Computed values

With r2SCAN meta-GGA, we obtain for an O atom (neighbours Ga at 1.81 Å (which has 4 O), Ga at 1.83 Å (4 O), Ga at 1.90 Å (3 O); 3.01 Å from the defect) at an O vacancy with one H 2.6 Å away (charge -1; as H on metal; the missing O was bonded to 4 Ga; the metals nearest to the vacant site are Ga at 1.5 Å, Ga at 1.8 Å, Ga at 2.3 Å, Ga at 2.3 Å and Ga at 3.3 Å) in Ga2O3 with an amorphous structure (remark: not checked against measurements; a learned potential made the glass; metals trap two of the electrons; without the cell's charged background, about 0.2 eV higher per unit of positive charge; with the core hole its sign may differ) an initial-state contribution to the O 1s binding energy shift from the average over O atoms in the defect-free film of -0.23 eV and a change in the atom's initial-state O 1s binding energy on introducing the defect of -0.65 eV.
Calculations on a Cl–La defect pair (Cl(O)–La(Zr)) in m-ZrO2 (charge -1, spin 1/2, on the O site with 3 Zr at a mean 2.09 Å, about C1 symmetry, nucleus: La with 6 O at 2.24 to 2.47 Å and 1 Cl at 2.78 Å, part of the defect, 3.66 Å from the atom with the most spin) with PBEsol on HSE06 geometries yield an integrated spin magnetization in the atom's Voronoi volume of 0.003 electrons.
With HSE06 hybrid DFT, we obtain for a Sc–C defect pair (Sc(Si)–C(i)) in 4H-SiC (lowest-energy configuration for each charge state) (remark: not checked against measurements) a lowest principal value of the force dipole tensor at defect charge q = +1, Fermi level at the top of the valence band (positive when it dilates the crystal) of 5.5 eV, an intermediate principal double-force moment of the defect (elastic dipole, positive = expansive), charge +1, Fermi level at the top of the valence band of 33.1 eV and a largest principal value of the elastic dipole tensor in charge state +1 with the Fermi level at the VBM (positive for lattice expansion) of 45.5 eV.
Calculations on a La–Cu defect pair (La(Hf)–Cu(i)) in monoclinic HfO2 (#14) (total spin moment of 1 μB in the +1 charge state and 0 μB in the 0 charge state) with r2SCAN + one-dimensional multiphonon theory with HSE06 coupling (remark: one vibration describes it poorly; other routes probably dominate; such values missed their lab check badly, and real capture can be far faster) yield an electron trapping cross-section at 300 K, direct multiphonon mechanism, trap charge +1 before capture of 1.3e-20 cm².
Calculations on an In atom (bonded to 5 O at 2.06 to 2.30 Å) in amorphous multicomponent oxide with In, Ga and Zn cations in a mole ratio of 1:2:1 (pristine, quenched model 7) with LAK on r2SCAN geometries (remark: such values missed their lab check, which had only other elements; a learned potential made the glass) yield an indium-115 quadrupolar coupling C_Q of 231 MHz.
Calculations on tetragonal (P42/nmc) Hf0.5Zr0.5O2 with Mg on 6.25% of the cation sites and W on 6.25% of the cation sites (stress-free, one quasi-random Hf14Zr14Mg2W2O64 cell) with HSE06 hybrid DFT (remark: not checked against measurements; the tetragonal cell is distorted, and is tetragonal only on average) yield a direction-averaged optical permittivity of 4.52.
With r2SCAN ΔSCF on r2SCAN+rVV10 geometries, we obtain for a Cl atom (bonded to Al, and to Ti of the surface; one of 2 alike) of intact adsorbed AlCl3 on bare, unpassivated (101) surface of the anatase polymorph of TiO2 (θ = 0.86 nm⁻²) (remark: its lab check passed, but had no case like this) a Cl 2p3/2 core-level binding energy (CLBE, from the surface's pre-adsorption vacuum level, aligned to one measured peak) of 204.48 eV.
Calculations on a C–N defect pair (C(S)–N(S)) in 2H-MoS2 (2H polytype, at the measured lattice, charge -1, C3v symmetry, local vibrational mode: the 3rd highest of 4, 2-fold degenerate) with r2SCAN meta-GGA yield an isotopic shift in harmonic frequency on replacing the defect's ¹⁴N with ¹⁵N of -19.8 cm-1.
With ωB97X-D3(BJ), we obtain for the homogeneous gas-phase protolytic reaction between W(CH3)6 and HBr producing W(CH3)5Br and CH4 a newly formed W–Br bond distance in product 1 of 2.47 Å, a Mayer bond order (MBO) of the newly formed W–Br bond in the first product of 1.01, a partial atomic charge (Hirshfeld) on W in product 1 of 0.61 e, a new H–C bond length in the second product of 1.10 Å and a Mayer bond order of the new H-C bond in the second product of 1.00.
With rev-vdW-DF2, we obtain for the band of the Ru-C stretch of CH3 bonded to Al and Ru (mixed with the Al-C stretch of CH3 bonded to Al and Ru; one mode per cell) at the reacting site after the step AlMe3 → AlMe2* + Me* on uncovered (0001) face of ruthenium (slab model with a cell area of 1.0 nm²) (remark: the product may have lower forms) an average length of the bonds undergoing the stretching vibration of 2.285 Å.
With rev-vdW-DF2, we obtain for the band of the O-H stretch of OH bonded to Mg and Si (one mode per cell) at the reacting site after the step O-SiMe3* + MgCp2 → O-Mg(C5H5)* + Si(C5H5)Me3 (earlier: SiMe3(NMe2) binds at O-H and loses NMe2 as HNMe2) on α-cristobalite SiO2(101) slab bearing 4.9 single silanols (≡Si-OH) per square nanometer of surface (slab model with a cell area of 1.6 nm²) (remark: not checked against measurements; the product may have lower forms) an infrared band strength per cell for out-of-plane polarisation of 31 km/mol.
With r2SCAN on r2SCAN+rVV10 geometries, we obtain for 2H-phase WS2 (P63/mmc) with 1% Cl-for-S substitution (dopant concentration 3.7×10²⁰ cm⁻³) (bulk layered host, neutral dopants in periodic supercell geometry, lattice held at undoped r2SCAN+rVV10 values, site sym. m, w/o SOC) (remark: not checked against measurements; another form is close in energy, and other methods may prefer it) a conduction band velocity renormalization v/v_undoped at the nominal Fermi level for one electron per dopant (corrected for Brillouin-zone folding) of 0.94, an unfolded CB spectral weight at EF assuming 1 e⁻ per dopant of 81 %, a Cl character of the conduction band at the Fermi level corresponding to one electron per dopant of 1.8 % and a host CB weight on the substitution site before doping (at EF for one electron per dopant) of 0.3 %.
Calculations on an O atom (bonded to 2 Ga and 1 Zn; 3.95 Å from the defect) at an O vacancy (charge +2; the missing O was bonded to 3 Ga; nearest metals Ga at 1.9 Å, Ga at 2.2 Å, Ga at 2.3 Å, Ga at 3.0 Å and Ga at 3.5 Å) in amorphous Ga-Zn oxide (Ga:Zn = 5:1) with r2SCAN meta-GGA (remark: not checked against measurements; a learned potential made the glass; without the cell's charged background, about 0.2 eV higher per unit of positive charge; with the core hole its sign may differ) yield an initial-state contribution to the O 1s binding energy shift from the average over O atoms in the defect-free film of 0.60 eV and a change in the atom's initial-state O 1s binding energy on introducing the defect of 0.50 eV.
With PBEsol on HSE06 geometries, we obtain for a N–N defect pair (N(O)–N(O)) in rock-salt MgO (charge +3, spin 1/2, about C2v symmetry, nucleus: O with 6 Mg at 2.09 to 2.12 Å, 2.83 Å from the atom with the most spin) an isotropic hyperfine parameter a for ¹⁷O of 0.58 MHz, a ¹⁷O anisotropic HFCC A_aniso (A∥ = A_iso + 2A_aniso) of 0.11 MHz, a nuclear quadrupole coupling constant of ¹⁷O of -0.42 MHz and an integrated spin magnetization in the atom's Voronoi volume of -0.001 electrons.
With ωB97X-D3(BJ), we obtain for the TS of the oxidative addition Ru(C6H6)(g) + PH3(g) → RuH(C6H6)(PH2)(g) (singlet reaction channel) an abs(ν_imag) of 176 cm-1 and a Σq_Hirshfeld (atoms of reactant 1) of 0.03 e.
With harmonic transition-state theory on r2SCAN+rVV10//rev-vdW-DF2, we obtain for the reaction SiH4* + Cl* → SiH3* + HCl* on Ru/Si-terminated CsCl-type RuSi(110) precovered with 7.2 Cl per nm² (periodic surface cell of 0.97 square nanometres) (remark: the same calculation in rev-vdW-DF2 missed its lab check on clean surfaces' barriers; the surface itself rearranges; the layer rearranges into a higher form than its reference, and a lower one may exist) a lg(kf/s⁻¹) at 200 °C, site-normalised, unit coverages of 5.2, a lg(kf/s⁻¹) at 300 °C, site-normalised, unit coverages of 6.7 and a lg(kf/s⁻¹) at 400 °C, site-normalised, unit coverages of 7.6.
With PBEsol on r2SCAN geometries, we obtain for La migration by the vacancy mechanism in AuAl2 (Fm-3m) (on Al's site, paired with a vacancy of Al) (remark: not checked against measurements; an upper bound; activation energies built on it missed their lab check) a migration barrier in all three dimensions of 1.25 eV.
Calculations on a B dopant on a Ta site in Aurivillius-phase SrBi2Ta2O9 (#36) with r2SCAN meta-GGA (remark: this charge state isn't settled) yield a shortest B–O bond length, q = +3 of 1.39 Å, a B displacement from the ideal lattice site, charge state +3 of 1.20 Å, a shortest B–O bond length, q = +2 of 1.41 Å, a B displacement from the ideal lattice site, charge state +2 of 1.08 Å, a shortest B–O bond length, q = +1 of 1.46 Å and a B displacement from the ideal lattice site, charge state +1 of 0.95 Å.
Calculations on the aqueous cleavage of the Ge-Ge bond of Ge(OGeH3)(GeH3)2-GeH3 (a cluster model of germanium under its native oxide) by water (3 additional explicit water molecules, pure water, associative mechanism) with r2SCAN-D4/SMD//B3LYP-D4 (remark: this method missed its lab check; the change with temperature is unreliable; ωB97M-V's barriers for Ge and SiGe are far above those from measured etch rates) yield a log₁₀(k_TST/s⁻¹) per bond (pure H₂O, 80 °C) of -8.4 and a log₁₀(k_TST/s⁻¹) per bond (pure H₂O, 160 °C) of -6.1.
With PBEsol on r2SCAN geometries, we obtain for a Ca dopant on a Ru site in cubic RuTi (#221) (remark: not checked against measurements; may not be converged with the cell's size) a solution energy of Ca relative to bulk Ca and bulk Ru of 4.53 eV.
Calculations on HF2⁻-mediated Ge–Si bond breaking with NH4⁺ participation in the SiGe model compound GeH(OH)2-SiH3 in water (associative reaction path, 1 M etchant as a preformed complex, 3 added explicit waters) with ωB97M-V/SMD//B3LYP-D4 (remark: this method missed its lab check) yield an electronic complexation energy (reactant complex minus separated reactants) of -48.0 kJ/mol, a relative electronic energy of the first intermediate (adduct, separated reactants = 0) of -24.4 kJ/mol, a second-step (Ge–Si bond scission) transition-state electronic energy relative to the reactants at infinite separation of 88.4 kJ/mol, an Eel(INT2, bond cleaved, new group on the center) − Eel(separated reactants) of 84.9 kJ/mol, a ΔEel for separated reactants → TS3 (2 H transferred) of 94.1 kJ/mol and a ΔE_elec of the product complex vs. separated reactants of -91.6 kJ/mol.
Calculations on Sn on Ga's site with added H near the interface of amorphous Al2O3 on amorphous InGaZnO4 (2.5 Å into the amorphous InGaZnO4 from interface 2) with r2SCAN meta-GGA (remark: one site in one model; a metastable level in HSE06; the glass itself may hold the carrier; includes a wider rearrangement of the stack; the same calculation in HSE06 missed its lab check) yield a +1/0 trap level above the valence band edge of amorphous InGaZnO4 of 0.95 eV.
Calculations on polar orthorhombic (Pca21) ZrO2 with Mg on 6.25% of the cation sites and Ta on 12.5% of the cation sites (stress-free, one quasi-random Zr26Ta4Mg2O64 cell, uniform polarization reversal with the polar and spacer layers swapping roles) with DFT (PBEsol) (remark: not checked against measurements; the band's highest image may be no saddle; another path to the same state is lower) yield a barrier height for polarization switching of 43.8 meV per formula unit.
With r2SCAN meta-GGA, we obtain for C on P's site next to a vacancy of P in zinc-blende InP (F-43m) (charge +2) (remark: such values missed their lab check, which had only other elements; one k-point can split like atoms by about 0.3 eV) a defect-induced change in the 3d binding energy of one indium atom 1.7 Å from the center of the defect (initial-state model, relative to the perfect crystal) of 0.70 eV, an initial-state EB(defective) − EB(pristine) for In 3d, averaged over 2 atoms 3.1 Å from the defect center of 0.21 eV, an initial-state EB(defective) − EB(pristine) for P 2p, averaged over 2 atoms 3.5 Å from the defect center of 0.57 eV, an initial-state EB(defective) − EB(pristine) for In 3d, averaged over 2 atoms 3.8 Å from the defect center of 1.08 eV, a defect-induced change in the 3d binding energy of one indium atom 4.2 Å from the center of the defect (initial-state model, relative to the perfect crystal) of 0.14 eV and a defect-induced change in the 2p binding energy of one phosphorus atom 4.6 Å from the center of the defect (initial-state model, relative to the perfect crystal) of 0.28 eV.